First-principles data

ZnBeSeTe in Pmm2, biaxial ε∥ = -1%, (010) plane by r2SCAN+D3(BJ) → elastic strain energy 2.206 meV atom⁻¹, average in-plane stress (tensile positive) -1.386 GPa
Ta2Ru4CoNi in P4/mmm, -3% uniaxial strain along [001] by mBEEF (remark: doubtful) → elastic strain energy 6.785 meV atom⁻¹
Cr2BaO5 in Pmmn, under uniaxial strain of +4.5% in the [001] direction by MACE-MPA-0 (machine-learned potential) (remark: doubtful: this method may have relaxed the cell to another structure than the given one) → elastic strain energy 1.262 meV atom⁻¹, axial stress under uniaxial loading (tensile positive) 0.788 GPa
Ni5CoFe4Mn2 in Pmm2, uniaxial strain ∥ [010]: +1%, transverse dimensions constant by MEAM (force field) → elastic strain energy 0.949 meV atom⁻¹, axial stress under uniaxial loading (tensile positive) 2.622 GPa
Mo2La2C3 in C2/m, biaxial ε∥ = +3%, (100) plane by SevenNet-0 (machine-learned potential) → elastic strain energy 8.609 meV atom⁻¹, average in-plane stress (tensile positive) 2.365 GPa
NaLaZr2O6 in R3, -1.5% uniaxial strain along [1-100] by r²SCAN → elastic strain energy 1.981 meV atom⁻¹, axial stress under uniaxial loading (tensile positive) -3.010 GPa
Nb2TaSi2 in P4/mbm, +1.6% biaxial strain in (110), no Poisson relaxation by MACE-MPA-0 (machine-learned potential) → elastic strain energy 11.88 meV atom⁻¹, average in-plane stress (tensile positive) 7.165 GPa
B20 CrGe in P2_13, biaxial ε∥ = -2%, (001) plane by MACE-MPA-0 (machine-learned potential) → elastic strain energy 10.30 meV atom⁻¹, average in-plane stress (tensile positive) -6.194 GPa
C2H8ClN5O in P-1, -4.5% uniaxial strain along [001] by r2SCAN+D3(BJ) → elastic strain energy 2.067 meV atom⁻¹, axial stress under uniaxial loading (tensile positive) -0.996 GPa
SnInCu6 in P-6m2, +1.5% biaxial strain in (0001), no Poisson relaxation by PET-OMat-S (machine-learned potential) → elastic strain energy 4.276 meV atom⁻¹, average in-plane stress (tensile positive) 3.116 GPa
Sn6Ge5Si in P3m1, biaxial ε∥ = -2.4%, (0001) plane by SevenNet-l3i5 (machine-learned potential) → elastic strain energy 7.469 meV atom⁻¹, average in-plane stress (tensile positive) -1.718 GPa
Cu2ZnSi2 in C2/m, +1% biaxial strain in the (001) plane by HSEsol (remark: doubtful) → elastic strain energy 1.597 meV atom⁻¹
coesite (SiO2) in C2/c, uniaxial strain ∥ [001]: -2.4%, transverse dimensions constant by non-SCC DFTB (tight binding) → elastic strain energy 2.951 meV atom⁻¹, axial stress under uniaxial loading (tensile positive) -3.425 GPa
AlNiCo2 in Fm-3m, uniaxial strain ∥ [111]: +1.6%, transverse dimensions constant by PET-OMat-S (machine-learned potential) → elastic strain energy 3.328 meV atom⁻¹, axial stress under uniaxial loading (tensile positive) 5.769 GPa
Ga2Ir3Sr in P6/mmm, [1-100]–[11-20] shear strain: +1.12% by PBEsol → elastic strain energy 0.570 meV atom⁻¹, shear stress 0.923 GPa
TiCaGe2O7 in C2, biaxial ε∥ = -1%, (001) plane by r²SCAN → elastic strain energy 1.667 meV atom⁻¹, average in-plane stress (tensile positive) -1.879 GPa